First-principles data

| Crystal | Symmetry | Case | Method | Remark | Result |
|---|---|---|---|---|---|
| Pt2CoGe2 | Amm2, #38 | at 2.5 GPa | DFT-PBEsol | - | DOS near E_F (about ±0.2 eV) 0.528 states/eV per atom |
| CuBiO2 | P4mm, #99 | at 2 GPa | DFT-PBEsol | - | DOS near E_F (about ±0.2 eV) 0.176 states/eV per atom; mean carrier speed at the Fermi energy 5.408 10⁵ m/s |
| Hf4Ta | P-3m1, #164 | at 0.5 GPa | DFT (LDA) | - | DOS near E_F (about ±0.2 eV) 1.161 states/eV per atom |
| IrNi2Cu2 | I4/mmm, #139 | - | vdW-DF-C09 | - | DOS near E_F (about ±0.2 eV) 1.419 states/eV per atom; electron spin polarization in an energy window around E_F -48.08 %; maximum spin magnetic moment on a single atom 0.507 μB |
| ordered PtGe0.5Si0.5 | Pmc21, #26 | +1.5% biaxial strain in the (001) plane | DFT-PBE | - | DOS near E_F (about ±0.2 eV) 0.265 states/eV per atom; E_strained − E_unstrained 4.598 meV per atom; average in-plane stress (tensile positive) 2.929 GPa |
| La2FeAlO6 | P4/mmm, #123 | at 4 GPa | DFT-PBE | - | DOS near E_F (about ±0.2 eV) 0.252 states/eV per atom; electron spin polarization in an energy window around E_F -57.63 % |
| anti-CdI2-type dititanium oxide | - | - | r2SCAN+rVV10 | - | DOS near E_F (about ±0.2 eV) 0.327 states/eV per atom |
| LaPt3B | P6/mmm | -1.6% biaxial strain in the (0001) plane | r2SCAN+rVV10 | - | DOS near E_F (about ±0.2 eV) 0.379 states/eV per atom |
| PtSTe | P3m1, #156 | at 1 GPa | optB88-vdW | - | DOS near E_F (about ±0.2 eV) 0.262 states/eV per atom; mean carrier speed at the Fermi energy 4.627 10⁵ m/s |
| Hf2Zr2AuCu | C2/m, #12 | - | DFT (LDA) | - | DOS near E_F (about ±0.2 eV) 0.552 states/eV per atom |
| MoZr2Se6 | C2/m, #12 | - | rVV10 | not the ground state | DOS near E_F (about ±0.2 eV) 0.477 states/eV per atom; electron spin polarization in an energy window around E_F 25.44 %; maximum spin magnetic moment on a single atom 0.955 μB |
| RuCoGaAl | P4mm, #99 | - | revPBE | - | DOS near E_F (about ±0.2 eV) 0.596 states/eV per atom; mean carrier speed at the Fermi energy 3.579 10⁵ m/s |